First-principles data

Crystal & Symmetry & System & measured & Method & Remark & Result \\
\hline
BaInPdCd & R3m & - & - & HSE06 hybrid DFT & - & density of states N(E) averaged over approximately E_F ± 0.2 eV 0.541 states/eV per atom; Fermi-surface average of v_F 5.367 10⁵ m/s; arithmetic mean of the Voigt and Reuss shear moduli 18.23 GPa; E_Hill 47.54 GPa; elastic stiffness coefficient c11 84.71 GPa; elastic stiffness coefficient c12 45.65 GPa \\
YRh2PtB & P4/mmm & - & - & HSE06 hybrid DFT & - & density of states N(E) averaged over approximately E_F ± 0.2 eV 0.040 states/eV per atom \\
BaCa4Cd & P4/mmm & -3% biaxial strain in the (001) plane & - & DFT (PBEsol) & - & density of states N(E) averaged over approximately E_F ± 0.2 eV 1.327 states/eV per atom; average in-plane stress (tensile positive) -0.728 GPa \\
LaGaSi2 & P-3m1 & at the lattice parameters of LaAlSi2 & - & r2SCAN meta-GGA & - & density of states N(E) averaged over approximately E_F ± 0.2 eV 0.377 states/eV per atom \\
V3Cr & Fm-3m & - & - & HSE06 hybrid DFT & - & density of states N(E) averaged over approximately E_F ± 0.2 eV 1.025 states/eV per atom; Fermi-surface average of v_F 5.525 10⁵ m/s \\
Co2Fe3 & C2/m & - & - & N12 & - & density of states N(E) averaged over approximately E_F ± 0.2 eV 0.887 states/eV per atom; spin polarization near the Fermi level -62.67 %; maximum spin magnetic moment on a single atom 2.499 Bohr magnetons \\
ZnCu3O4 & Pmm2 & - & - & rVV10 & - & density of states N(E) averaged over approximately E_F ± 0.2 eV 0.485 states/eV per atom; spin polarization near the Fermi level 3.85 %; maximum spin magnetic moment on a single atom 0.112 Bohr magnetons \\
WMoPt2Al4 & Pmmm & - & - & DFT (PBEsol) & - & density of states N(E) averaged over approximately E_F ± 0.2 eV 0.704 states/eV per atom; arithmetic mean of the Voigt and Reuss shear moduli 66.89 GPa; E_Hill 179.8 GPa; ν_H 0.344; longitudinal wave velocity of the polycrystalline aggregate 5.067 km/s; transverse sound velocity v_t of the polycrystalline aggregate 2.472 km/s \\
alpha-Hf & - & biaxially strained by +1% in the (10-10) plane & - & rMS-RPBEl & - & density of states N(E) averaged over approximately E_F ± 0.2 eV 0.783 states/eV per atom; Fermi-surface average of v_F 4.054 10⁵ m/s; directionally averaged bare plasma frequency 4.192 eV; mean ρ_0 × λ over crystal directions 13.93 10⁻¹⁶ Ω m²; E(ε) − E(0) 3.138 meV per atom; average in-plane stress (tensile positive) 2.112 GPa \\
AgF2 & P21/c & biaxially strained by -0.5% in the (001) plane & - & HSE06 hybrid DFT & - & density of states N(E) averaged over approximately E_F ± 0.2 eV 0.392 states/eV per atom; E(ε) − E(0) 0.046 meV per atom; average in-plane stress (tensile positive) -0.134 GPa \\
ScIrGa2 & Cmcm & at 4.5 GPa & - & r2SCAN+SOC & - & density of states N(E) averaged over approximately E_F ± 0.2 eV 0.522 states/eV per atom \\
ZnSe & P63/mmc & - & ZnSe (F-43m): shear modulus 28.5 GPa (polycrystal); ZnSe (cubic, F-43m): Young's modulus 67.2 GPa; ZnSe (zinc blende, F-43m): Poisson's ratio 0.28 & DFT (PBEsol) & - & density of states N(E) averaged over approximately E_F ± 0.2 eV 0.157 states/eV per atom; Fermi-surface average of v_F 3.582 10⁵ m/s; arithmetic mean of the Voigt and Reuss shear moduli 11.94 GPa; E_Hill 34.18 GPa; energy relative to wurtzite 266.9 meV per atom; ν_H 0.432 \\
TaV2 Laves phase & Fd-3m & -2% [110] uniaxial strain & - & r2SCAN meta-GGA & - & density of states N(E) averaged over approximately E_F ± 0.2 eV 1.462 states/eV per atom; E(ε) − E(0) 0.935 meV per atom; longitudinal stress in uniaxial tension (+) or compression (−) -1.737 GPa \\
Sn2GeSi & Fmm2 & biaxially strained by -1.5% in the (100) plane & - & DFT (PBEsol) & - & density of states N(E) averaged over approximately E_F ± 0.2 eV 0.125 states/eV per atom; E(ε) − E(0) 3.005 meV per atom; average in-plane stress (tensile positive) -1.137 GPa \\
FeNiP & P-62m & +1.8% shear, axes [11-20] and [0001] & - & HSE06 hybrid DFT & - & density of states N(E) averaged over approximately E_F ± 0.2 eV 0.208 states/eV per atom; spin polarization near the Fermi level 40.98 %; maximum spin magnetic moment on a single atom 3.212 Bohr magnetons \\
Hf3Se4Te2 & C2/m & biaxially strained by -3% in the (100) plane & - & r2SCAN+rVV10 & - & density of states N(E) averaged over approximately E_F ± 0.2 eV 0.109 states/eV per atom \\
MgIr3 & Imm2 & at 3 GPa & - & PBEsol+SOC & - & density of states N(E) averaged over approximately E_F ± 0.2 eV 0.522 states/eV per atom; Fermi-surface average of v_F 4.792 10⁵ m/s \\
Ni3Rh & Pm-3m & - & - & r2SCAN meta-GGA & - & density of states N(E) averaged over approximately E_F ± 0.2 eV 1.189 states/eV per atom; Fermi-surface average of v_F 3.103 10⁵ m/s; spin polarization near the Fermi level -69.12 %; maximum spin magnetic moment on a single atom 0.934 Bohr magnetons \\
Ti4B2PSe & P-6m2 & - & - & HSE06 hybrid DFT & - & density of states N(E) averaged over approximately E_F ± 0.2 eV 0.351 states/eV per atom \\
BaAl2AuZn & I4mm & - & - & HSE06 hybrid DFT & - & density of states N(E) averaged over approximately E_F ± 0.2 eV 0.440 states/eV per atom \\
NbAuAl & I4mm & - & - & HSE06 hybrid DFT & - & density of states N(E) averaged over approximately E_F ± 0.2 eV 0.436 states/eV per atom; Fermi-surface average of v_F 4.736 10⁵ m/s \\
Si4GeSn3 & Pmm2 & at 1 GPa & - & rev-vdW-DF2 & - & density of states N(E) averaged over approximately E_F ± 0.2 eV 0.043 states/eV per atom \\
PdNiGe & P4/nmm & -1% [001] uniaxial strain & - & DFT (PBEsol) & - & density of states N(E) averaged over approximately E_F ± 0.2 eV 0.163 states/eV per atom; directionally averaged bare plasma frequency 3.426 eV; in-plane Drude plasma frequency 3.473 eV; Drude plasma energy ħω_p along the c axis 3.331 eV; mean ρ_0 × λ over crystal directions 26.58 10⁻¹⁶ Ω m²; bulk resistivity × MFP, basal plane 25.30 10⁻¹⁶ Ω m² \\
Sr3BiO & Pm-3m & - & - & HSE06 hybrid DFT & - & density of states N(E) averaged over approximately E_F ± 0.2 eV 0.453 states/eV per atom \\
RhIn2 & Fm-3m & - & - & DFT-LDA & doubtful & density of states N(E) averaged over approximately E_F ± 0.2 eV 0.517 states/eV per atom \\
TaZn6Al & P4/mmm & - & - & r2SCAN+SOC & - & density of states N(E) averaged over approximately E_F ± 0.2 eV 0.351 states/eV per atom \\
NaRh3B & P6/mmm & at the lattice parameters of NaPt3B & - & r2SCAN meta-GGA & - & density of states N(E) averaged over approximately E_F ± 0.2 eV 1.007 states/eV per atom \\
SrCuAlSi2 & I-4m2 & - & - & DFT (PBEsol) & - & density of states N(E) averaged over approximately E_F ± 0.2 eV 0.263 states/eV per atom \\
Sc2Ni2Te & P-6m2 & - & - & HSE06 hybrid DFT & - & density of states N(E) averaged over approximately E_F ± 0.2 eV 0.667 states/eV per atom \\
Hf5Ga2C3 & R-3m & at 8 GPa & - & HSE06 hybrid DFT & - & density of states N(E) averaged over approximately E_F ± 0.2 eV 0.208 states/eV per atom \\
Ta3Nb4 & I4/mmm & (110) in-plane biaxial strain of +1.5%, no out-of-plane cell relaxation & - & optB86b-vdW & - & density of states N(E) averaged over approximately E_F ± 0.2 eV 1.569 states/eV per atom \\
Sr2HfAlO6 & Fm-3m & - & - & WC & - & density of states N(E) averaged over approximately E_F ± 0.2 eV 0.473 states/eV per atom \\